Computed values

r2SCAN, harmonic gives Mg2HgTe3 (space group Cc) a r2SCAN-calculated lowest optical vibrational frequency at Γ (minus sign for imaginary modes) of 25 cm^-1, a highest optical phonon frequency at the Gamma point calculated with r2SCAN without LO/TO splitting of 263 cm^-1, a softest cell-doubling zone-boundary phonon in r2SCAN (imaginary frequencies given as negative) of 22 cm^-1, a softest unstable phonon frequency calculated with the r2SCAN functional (negative, or 0 if there is none) of 0 cm^-1, a maximum phonon energy ħω_max (r²SCAN) of 275 cm^-1 and a first moment of the normalized r2SCAN phonon density of states of 133 cm^-1.
DFT (r2SCAN) predicts that Hf2CoAl8 (space group P4/mmm) has a formation energy from the elements of -0.4 eV per atom.
hybrid DFT (HSE06) predicts that MgMnTe2 (space group P-4m2) (temperature: 300) (remark: without scattering by spins) has a κ_L along the highest-κ_L direction (BTE, HSE06, 300 K) of 12.80 W/m·K, an average isotopically pure lattice thermal conductivity at 300 K (BTE, HSE06) of 12.49 W/m·K, a BTE-calculated a-axis lattice thermal conductivity κ_L at T = 300 K at the HSE06 level of 11.80 W/m·K, a bb component of the lattice thermal conductivity tensor at 300 K (BTE with HSE06 force constants) of 11.80 W/m·K and a κ_L along c at 300 K (HSE06, phonon BTE) of 12.80 W/m·K.
DFT (r2SCAN) predicts that Mg2ZnO3 (space group Immm) has a calculated density of 4.75 g/cm3, an energy relative to competing phases of 30 meV/atom and an E_coh of 4.73 eV per atom.
DFT (r2SCAN) gives Sc2PbS (space group R3m) a calculated density of 6.40 g/cm3, an energy relative to competing phases of 50 meV/atom, an E_coh of 4.76 eV per atom and a D(E_F) of 0.56 per eV per atom.
DFT (r2SCAN) predicts that WRu3 (space group P6_3/mmc) has a formation energy from the elements of -0.1 eV per atom.
HSE06 with spin-orbit coupling gives HfTi2N4 (space group Cmcm) an E_g(HSE06) − E_g(HSE06+SOC) of 0.00 eV.
r2SCAN+U gives GdY3V4O16 (space group C222) a bulk modulus B of 138 GPa.
r2SCAN+rVV10 gives double perovskite Ba2InSbO6 a computed energy band gap of 1.8 eV.
HSE06, without spin-orbit coupling gives ordered Mg0.5Zn0.5S (space group Pna2_1) (wavelength: 355, thickness: 2000, diameter: 80, bias: 5, gap: HSE06, bands: semilocal) a computed photodiode band gap of 3.97 eV.
DFT (r2SCAN) gives CsCl-type LaIn (space group Pm-3m) a calculated density of 6.80 g/cm3, an energy relative to competing phases of 18 meV/atom, an E_coh of 3.81 eV per atom and a D(E_F) of 0.42 per eV per atom.
Meep, on r2SCAN gives Sc2Ti6O (space group P-3m1) an extinction ratio of the wire grid at 248 nm of 21.2 dB and a TM transmittance of the wire-grid polarizer at 248 nm of 48 %.
r2SCAN+rVV10 predicts that Pb4InTe5 (space group I4/mmm) has a calculated density of 7.87 g/cm3, an energy relative to competing phases of 27 meV/atom, an E_coh of 3.21 eV per atom and a D(E_F) of 0.13 per eV per atom.
r2SCAN+rVV10 gives Al2S3 (space group R-3c) a bulk modulus B of 108 GPa.
hybrid DFT (HSE06) gives strontium metaborate (space group Pbcn) a computed E_g^dir of 6.94 eV and a computed electronic band gap E_g with SOC included of 6.84 eV.
DFT (r2SCAN) gives TaNi4Al3 (space group R-3m) an rms group velocity of electrons at the Fermi energy of 3.33 10⁵ m/s, an unscreened plasma frequency along a of 3.53 eV, a plasma frequency ω_p along b of 3.53 eV and a plasma energy along the c direction of 3.62 eV.
DFT (r2SCAN) predicts that 2H-silver gallate(20-21) surface (remark: may be polar) has a specific surface energy of 1.1 J/m^2.
r2SCAN+rVV10 predicts that Ag2CdZn3Ga2S8(100) surface (space group P-4) has a specific surface energy of 0.7 J/m^2.
DFT (r2SCAN) predicts that Fe3Pd8(112) surface (space group C2/m) has a specific surface energy of 1.8 J/m^2.
r2SCAN+U predicts that MgFeGeO4 (space group Pnma) has a max. atomic moment of 3.46 μ_B, a saturation magnetisation μ_0M_s of 0.00 T and an energy change from FM to the most stable non-FM ordering of -14 meV per magnetic atom.
DFT (r2SCAN) predicts that Sr3Cu4Zn4 (space group Immm) has a calculated density of 5.51 g/cm3, an energy relative to competing phases of 44 meV/atom, an E_coh of 2.58 eV per atom and a D(E_F) of 0.52 per eV per atom.
DFT-PBEsol gives BaHf(BO3)2 (space group R-3c) a total magnetic moment per atom of 0.0 μB per atom.
Meep, on r2SCAN predicts that V5Ge3 (space group P6_3/mcm) has an extinction ratio of the wire grid at 365 nm of 30.5 dB and a TM transmittance of the wire-grid polarizer at 365 nm of 65 %.
DFT (r2SCAN) predicts that Au3GeP7 (space group P2_1/m) has a formation energy from the elements of -0.1 eV per atom.